First-principles data

| crystal | symmetry | method | result |
|---|---|---|---|
| H$_{2}$Rb$_{2}$Te | C2/c, No. 15 | r²SCAN+rVV10 | electron effective mass along [010] 0.97 mₑ; electron mass in a direction 11° away from the perpendicular to the b–c plane 1.0 mₑ; m$_{e}$* (11° from [001]) 1.2 mₑ |
| K3AmSb2O6 | P-3m1 | r2SCAN | effective mass of conduction electrons within the a–b plane 1.7 mₑ; electron effective mass along c 2.7 mₑ |
| ordered AgTe$_{0.5}$Se$_{0.5}$S | Cmc2$_{1}$, No. 36 | r²SCAN+rVV10 | electron effective mass along c 0.76 mₑ; a-axis electron effective mass 1.4 mₑ; electron effective mass along [010] 1.4 mₑ |
| AsBa$_{4}$I$_{2}$N | P2/m, No. 10 | r²SCAN+rVV10 | electron effective mass along [010] 0.36 mₑ; effective electron mass at 2° to the [101] direction 0.38 mₑ; effective electron mass at 4° to the [10−1] direction 2.0 mₑ |